Simulation summary

[GGA-PBEsol] tetragonal Si₇Ge (I4̄2m): bulk modulus = 91 GPa
[GGA-PBEsol] hexagonal Ti₆PtAl₂ (P6̄2m) (remark: without LO-TO splitting): highest zone-center phonon = 368 cm-1
[GGA-PBEsol] tetragonal TiCu₂Sn (I4/mmm): density = 8.139 g/cm³, mean distance to the nearest neighbour = 2.722 Å, lattice constant a = 4.071 Å, lattice constant c = 7.229 Å, mean distance from the Cu site to its 12 nearest neighbours = 2.774 Å
[optB88-vdW] triclinic PdSe₂Br₆ (P1̄), under 3 GPa: calculated band gap = 0.8 eV
[MACE-MPA-0+D3(BJ) (machine-learned potential)] LiHfNO (Pmmn) (remark: without LO-TO splitting): highest zone-center phonon = 587 cm-1
[GGA-PBEsol] HfZr2TiO8 (P-42m), +0.5% biaxial strain in the (100) plane: static dielectric constant = 31
[HISS] γ-TiAl, -2% uniaxial deformation along [001]: calculated band gap = 0.0 eV [observed: unstrained TiAl (phase not stated): band gap 0 eV (metallic, no gap)]
[HSE] tetragonal RuPb₂ (I4/mcm), under 3 GPa: density of states within about 0.2 eV of the Fermi level = 0.505 states/eV per atom
[GAM] hexagonal HfPd₂Zn (P6₃/mmc): calculated band gap = 0.0 eV
[r²SCAN] tetragonal CsLiZnO₂ (I4̄m2) (remark: without LO-TO splitting): highest zone-center phonon = 501 cm-1
[GGA-PBEsol] tetragonal La₃AuGa₂ (P4/mmm): formation energy = -0.6 eV/atom
[HSE] monoclinic Cs₂ScAlTe₄ (C2): calculated band gap = 2.9 eV
[HISS] Ti5Ir (Cmmm): density of states within about 0.2 eV of the Fermi level = 0.750 states/eV per atom
[rev-vdW-DF2] rhombohedral NaScIn₂Cl₆ (R3) (remark: doubtful): volume = 27 Å³/atom
[GGA-PBEsol] triclinic CaLaZnNbO₆ (P1): volume = 12 Å³/atom
[optB88-vdW] trigonal ReWSe₃Te (P3m1): density of states within about 0.2 eV of the Fermi level = 0.497 states/eV per atom
[OFR2] monoclinic Ba₃SrPt₂I₂ (Pm) (remark: doubtful: it includes the strain energy of another functional's geometry): energy of mixing from Sr2PtI and Ba2PtI in the P21/m structure = -4.180 meV/atom
[GGA-PBEsol] monoclinic BaSrMgB₂O₆ (Cm): bulk modulus = 96 GPa
[r²SCAN] KAgF6 (R-3m), at 1.5 GPa (remark: without LO-TO splitting): highest zone-center phonon = 635 cm-1
[GFN1-xTB (tight binding)] trigonal CV₂ (P3̄m1), +1.2% uniaxial deformation along [112̄0]: energy relative to the unstrained cell = 1.164 meV/atom, uniaxial stress, positive in tension = 2.341 GPa
[PET-OMat-S (machine-learned potential)] cubic LiHfIrPb (F4̄3m): lowest optical phonon at the zone centre (negative if imaginary) = 127.5 cm⁻¹
[PET-OMAD-S (machine-learned potential)] trigonal RbZnScBr₆ (P312): bulk modulus = 16 GPa
[r²SCAN+rVV10] Pb3Te4 (R-3m): density of states within about 0.2 eV of the Fermi level = 0.632 states/eV per atom
[r²SCAN] orthorhombic Hg₅S₂Se₃ (Imm2): formation energy = -0.2 eV/atom
[HSE] monoclinic MgWS₄ (P2/c), -4.5% biaxial strain parallel to (100), zero out-of-plane strain: calculated band gap = 0.4 eV
[r²SCAN] orthorhombic Sr₂ZnCuO₄ (Amm2): density of states within about 0.4 eV of the Fermi level = 0.303 states/eV per atom, spin polarisation near the Fermi level = -77.13 %, highest zone-centre vibration of the computed cell = 615.7 cm⁻¹, largest spin moment on one atom = 0.569 μB, energy of mixing from SrZnO2 and SrCuO2 in the Cmcm structure = 24.29 meV/atom
[HLE17] monoclinic Ca₂HfSnO₆ (C2/m) (remark: doubtful): hole mass (harmonic mean over directions) = 2.736 m_e
[SOGGA] orthorhombic V₂WMoSi₄ (Pmm2): density of states within about 0.2 eV of the Fermi level = 0.694 states/eV per atom
[PET-MAD-S 1.6 (machine-learned potential)] orthorhombic CdHg₃Te₄ (Amm2), shear strain of +3.6% between the [001] and [100] directions: lowest optical phonon at the zone centre (negative if imaginary) = 12.87 cm⁻¹
[vdW-DF-C09] double perovskite Sr₂AlTaO₆, under 4 GPa: volume = 12 Å³/atom
[AM05] MgInAlSe4 (I-4), +1% biaxial strain in the (110) plane: calculated band gap = 1.8 eV
[optB88-vdW] cubic Ag₃SbO₄ (P4̄3n), -1% uniaxial deformation along [110]: density of states within about 0.4 eV of the Fermi level = 0.413 states/eV per atom